Computed values

Y$_{3}$Ni$_{2}$Al$_{3}$O$_{12}$ (space group Ia$\bar{3}$d, cubic) by r²SCAN => crystal density 4.89 g/cc, cohesive energy 6.23 eV atom⁻¹
Na3Os2Sb5 (space group R-3m) by r²SCAN => crystal density 6.96 g/cc, energy relative to competing phases 234 meV per atom, cohesive energy 3.28 eV atom⁻¹, N(E$_{F}$) 0.27 per eV per atom
Ba$_{3}$Mn$_{2}$As$_{2}$Te$_{2}$ (space group I4/mmm, tetragonal) by r²SCAN+rVV10 => crystal density 5.85 g/cc, energy relative to competing phases 65 meV per atom, cohesive energy 4.18 eV atom⁻¹
TiSbO$_{2}$ (space group Pmc2$_{1}$, orthorhombic) by r²SCAN+U+rVV10 => crystal density 5.48 g/cc, energy relative to competing phases 54 meV per atom, N(E$_{F}$) 0.23 per eV per atom